First-principles data

Crystal & Case & Theory & Remark & log10 θ_eq of the intact molecule at 250 °C, neglecting reactions \\
\hline
bare Cu(111) & H2O adsorbed on a full inhibitor layer of CF3COOH (bound by CF3COOH → C2O2F3* + ½ H2; 6.1 per nm²), 1.48 nm² cell, gas at 10 Pa & transition-state theory on optB88-vdW//r2SCAN+rVV10 & r2SCAN+rVV10 missed its lab check on layers' densities and losses; includes a rearrangement of the surface & -5.8 \\
SiO2(101) (α-cristobalite, 4.9 surface Cl/nm²) & MoCl5 adsorbed, 10 Pa gas pressure, 1.63 nm² cell & transition-state theory on optB88-vdW//r2SCAN+rVV10 & not checked against measurements & -8.8 \\
bare W(110) & tetrakis(dimethylamido)hafnium adsorbed on a full inhibitor layer of (dimethylamino)dimethyl(3,3,3-trifluoropropyl)silane (bound by SiMe2(C2H4CF3)(NMe2) → SiC6H13NF3* + CH3*; 1.3 per nm²), less one molecule per cell,, 1.48 nm² cell, gas at 10 Pa & transition-state theory on r2SCAN+rVV10 & not checked against measurements; with estimated vibrations & 0.0 \\
bare TiN(100) surface & Mo(CO)6 adsorbed on a full inhibitor layer of octylphosphonic acid (bound by OctPO3H2 → PC8H18O3* + ½ H2; 5.0 per nm²), 10 Pa gas pressure, 1.78 nm² cell & transition-state theory on rev-vdW-DF2//r2SCAN+rVV10 & not checked against measurements; its electronic state is in doubt; with estimated vibrations & -10.3 \\
surface-chlorinated (-111)-oriented monoclinic HfO2 carrying 2.3 terminally bound and 6.9 bridge-bonded Cl per nm² & (cyclopentadienyl)tris(dimethylamido)hafnium adsorbed, 10 Pa gas pressure, 1.31 nm² cell & transition-state theory on r2SCAN+rVV10 & not checked against measurements; includes the strain of a crowded layer & -8.8 \\
bare ruthenium(0001) & (cyclopentadienyl)tris(dimethylamido)hafnium adsorbed on a full inhibitor layer of (dimethylamino)trimethylsilane (bound by SiMe3(NMe2) → SiC5H14N* + ½ H2; 1.9 per nm²), 10 Pa gas pressure, 1.57 nm² cell & transition-state theory on rev-vdW-DF2//r2SCAN+rVV10 & not checked against measurements; with estimated vibrations & -9.8 \\
Si(110):H with one Si–H bond per top-layer atom & tetrakis(ethylmethylamido)hafnium adsorbed, 10 Pa gas pressure, 1.25 nm² cell & transition-state theory on HSE06-D3(BJ)//r2SCAN+rVV10 & not checked against measurements; crowded by its periodic images & -7.2 \\